Computed values

PBEsol gives Mg2GdCu (I4/mmm) (on the lattice of Mg2GdAg) a calculated electronic band gap of 0.0 eV.

PBEsol gives SrLi2SiTe4 (P-421m) a calculated electronic band gap of 0.0 eV.

PBEsol predicts that 2H-GaCuO$_2$ (+2% uniaxial strain parallel to [0001]) has a calculated electronic band gap of 0.8 eV. When unstrained GaCuO2 (delafossite) is measured, the optical gap is 3.6 eV (direct absorption edge).

HSEsol gives Sn2ReS3Se3 (Cm) a calculated electronic band gap of 0.0 eV.

HSE06 predicts that Zn$_4$CdSe$_3$Te$_2$ (Cm) ((001) biaxial strain, ε = +1.6%) has a calculated electronic band gap of 1.6 eV.

r2SCANh gives CoCaS$_2$O$_8$ (C2/m) (+1% uniaxial strain parallel to [100]) a calculated electronic band gap of 3.7 eV.

r2SCAN predicts that Rb2MoWCl12 (R-3m) has a calculated electronic band gap of 0.0 eV.

DD-r2SCANH gives CsBH$_2$F$_2$ (P$\bar{4}$m2) (Pmm2-ordered, unlike-pair fraction 67%) a calculated electronic band gap of 9.2 eV.

r2SCAN gives BiHg$_3$I$_3$ (Pm) (-4.5% uniaxial strain parallel to [010]) a calculated electronic band gap of 0.0 eV.

HSE06 predicts that Ni$_2$Nb$_3$ (P6$_3$/mmc) (shear strain of +3.38% between the [11$\bar{2}$0] and [0001] directions) has a calculated electronic band gap of 0.0 eV.

HSE06 predicts that PbZrO3 (Amm2) has a calculated electronic band gap of 3.7 eV.

SCAN predicts that rutile MoO$_2$ (P4$_2$/mnm) has a calculated electronic band gap of 0.0 eV.